formula; system; functional; remark; result
amorphous SiO2 with 4.1 OH per nm²; "etch step (*O)2SiCl2 + HCl(g) → (*O)SiCl3 + *OH (HCl breaking the Si-O back bond; once the site has reacted with 1 HCl), at the Si that starts bonded to O at 1.60, O at 1.61, Cl at 2.03 and Cl at 2.04 Å, whose 1.61 Å bond breaks, 1.45 nm² cell"; transition-state theory on HSE06-D3(BJ)//r2SCAN+rVV10 with a ωB97M-V cluster correction; "r2SCAN+rVV10 missed its lab check on barriers; one patch of a glass that a learned potential made; one site of one small amorphous model; the surface is metastable, as it has a lower form"; "log10 of the reaction rate per free site in s⁻¹ from the gas phase at 1 Torr and 25 °C -17.6; log10 of the reaction rate per free site in s⁻¹ from the gas phase at 1 Torr and 250 °C -9.2; log10 of the reaction rate per free site in s⁻¹ from the gas phase at 1 Torr and 600 °C -4.6; log10 of the rate constant in s⁻¹ for reaction from the adsorbed state at 25 °C -14.6; log10 of the rate constant in s⁻¹ for reaction from the adsorbed state at 250 °C -3.3; log10 of the rate constant in s⁻¹ for reaction from the adsorbed state at 600 °C 2.6"
H-covered 2×2 InP(001) surface; reaction InCH3(g) + H* → InH(CH3)* (insertion in a surface bond) at a surface P atom, one H on each dimer, 1.39 nm² cell; transition-state theory on HSE06-D3(BJ)//r2SCAN+rVV10; "not checked against measurements; a lower path may exist"; "log10 of the reaction rate per free site in s⁻¹ from the gas at 1 Torr and 400 °C 3.4; log10 of the reaction rate per free site in s⁻¹ from the gas at 1 Torr and 550 °C 3.4; log10 of the reaction rate per free site in s⁻¹ from the gas at 1 Torr and 700 °C 3.4; log10 of the rate constant in s⁻¹ from the adsorbed state at 400 °C 7.6; log10 of the rate constant in s⁻¹ from the adsorbed state at 550 °C 8.7; log10 of the rate constant in s⁻¹ from the adsorbed state at 700 °C 9.5"
Si(111) saturated with one H on every outermost Si atom; reaction Si-H* + HfCl4 → Si-HfCl3* + HCl (ligand exchange on a hydrogen-ended surface), 1.15 nm² cell; transition-state theory on rev-vdW-DF2//r2SCAN+rVV10; not checked against measurements; "log10 of the reaction rate per free site in s⁻¹ from the gas at 1 Torr and 100 °C -21.2; log10 of the reaction rate per free site in s⁻¹ from the gas at 1 Torr and 200 °C -16.4; log10 of the reaction rate per free site in s⁻¹ from the gas at 1 Torr and 300 °C -13.3; log10 of the reaction rate per free site in s⁻¹ from the gas at 1 Torr and 400 °C -11.0; log10 of the rate constant in s⁻¹ from the adsorbed state at 100 °C -13.8; log10 of the rate constant in s⁻¹ from the adsorbed state at 200 °C -8.2"
(0001) face of beta-Si3N4 carrying 6.0 OH and 6.0 NH groups per square nanometer; etch step (*N)2(*NH)Si(OH) + HCl(g) → (*N)(*NH)SiCl(OH) + *NH (HCl breaking the Si-N back bond (to *N)), 1.50 nm² cell; transition-state theory on HSE06-D3(BJ)//r2SCAN+rVV10 with a CCSD(T) cluster correction; "r2SCAN+rVV10 missed its lab check on barriers; the surface is metastable, as it has a lower form"; "log10 of the reaction rate per free site in s⁻¹ from the gas phase at 1 Torr and 25 °C -45.7; log10 of the reaction rate per free site in s⁻¹ from the gas phase at 1 Torr and 250 °C -25.1; log10 of the reaction rate per free site in s⁻¹ from the gas phase at 1 Torr and 600 °C -14.0; log10 of the rate constant in s⁻¹ for reaction from the adsorbed state at 25 °C -40.8; log10 of the rate constant in s⁻¹ for reaction from the adsorbed state at 250 °C -18.1; log10 of the rate constant in s⁻¹ for reaction from the adsorbed state at 600 °C -6.0"
Ge(110) surface with all other surface sites capped by H; reaction Si2H6(g) → SiH3* + SiH3* (dissociative adsorption) at two bonded surface atoms (bare Ge and bare Ge), 1.36 nm² cell; transition-state theory on HSE06-D3(BJ)//r2SCAN+rVV10 with a ωB97M-V cluster correction; r2SCAN+rVV10 missed its lab check on barriers; "log10 of the reaction rate per free site in s⁻¹ from the gas at 1 Torr and 300 °C -2.9; log10 of the reaction rate per free site in s⁻¹ from the gas at 1 Torr and 400 °C -2.3; log10 of the reaction rate per free site in s⁻¹ from the gas at 1 Torr and 500 °C -1.8; log10 of the rate constant in s⁻¹ from the adsorbed state at 300 °C 3.5; log10 of the rate constant in s⁻¹ from the adsorbed state at 400 °C 4.7; log10 of the rate constant in s⁻¹ from the adsorbed state at 500 °C 5.5"
bare InAs(110); "reaction Ga(CH3)3(g) → Ga(CH3)2* + CH3* (dissociative adsorption; Ga(CH3)2 goes to the As atom and CH3 to the In atom) at two bonded surface atoms (bare In and bare As), 1.57 nm² cell"; transition-state theory on RPBE//r2SCAN+rVV10; r2SCAN+rVV10 missed its lab check on barriers; "log10 of the reaction rate per free site in s⁻¹ from the gas at 1 Torr and 400 °C -4.7; log10 of the reaction rate per free site in s⁻¹ from the gas at 1 Torr and 550 °C -3.8; log10 of the reaction rate per free site in s⁻¹ from the gas at 1 Torr and 700 °C -3.2"
clean NiSi(010) (Pnma setting, b the shortest axis); etch step CH3F(g) → CH3 (on 2 Ni) + F (on 1 Si) (CH3F breaking its C-F bond), 1.13 nm² cell; transition-state theory on RPBE//r2SCAN+rVV10; "not checked against measurements; the surface is metastable, as it has a lower form"; "log10 of the reaction rate per free site (s⁻¹) from the gas at 1 Torr and 25 °C -10.7; log10 of the reaction rate per free site (s⁻¹) from the gas at 1 Torr and 250 °C -4.9; log10 of the reaction rate per free site (s⁻¹) from the gas at 1 Torr and 600 °C -1.6"
H-terminated 4H-SiC(000-1) (one H per surface C atom); etch step (*Si)3CH + H2O(g) → (*Si)3C(OH) + H2(g) (H2O replacing H), 0.98 nm² cell; transition-state theory on r2SCAN+rVV10; "this method missed its lab check on barriers; a lower path may exist; on the hexagonally stacked one of this polytype's two terraces"; "log10 of the reaction rate per free site in s⁻¹ from the gas phase at 1 Torr and 25 °C -67.2; log10 of the reaction rate per free site in s⁻¹ from the gas phase at 1 Torr and 250 °C -37.1; log10 of the reaction rate per free site in s⁻¹ from the gas phase at 1 Torr and 600 °C -20.9; log10 of the rate constant in s⁻¹ for reaction from the adsorbed state at 25 °C -61.4; log10 of the rate constant in s⁻¹ for reaction from the adsorbed state at 250 °C -30.6"